Computed values

1. lutetium scandium sulfide LuScS₂ in #194: r2SCAN volume 18.7 Å³ per atom
2. SrMgPd in P4/nmm: r2SCAN density 4.71 g/cm³, energy above competing phases 8 meV/atom, cohesive energy 3.06 eV/atom, states at Fermi level 0.37 per eV per atom
3. K₂TeI₂Cl₄ in #87: r2SCAN electronic permittivity 3.84
4. intermetallic MgIr₂Ga in #225: a learned potential, quasi-harmonic to first order, on a structure that the potential relaxed and DFT didn't thermal expansion along c at 300 K by a learned potential 8.7 10⁻⁶/K
5. cesium palladium boride CsPd₃B in #191: r2SCAN formation energy 0.04 eV per atom
6. intermetallic WReRuAl in #216: r2SCAN depth of absorption at 30.4 nm by TDDFT 26.3 nm, depth of absorption at 58.4 nm by TDDFT 6.6 nm, reflectance at 30.4 nm by TDDFT 0.26 %, reflectance at 58.4 nm by TDDFT 25.9 %
7. intermetallic LiAuIn₄ in #97: r2SCAN magnetic moment 0.00 μB per atom
8. Na₂Ba₂UO₂S₄ in #2: r2SCAN (remark: without LO-TO splitting) highest zone-center phonon 680 cm⁻¹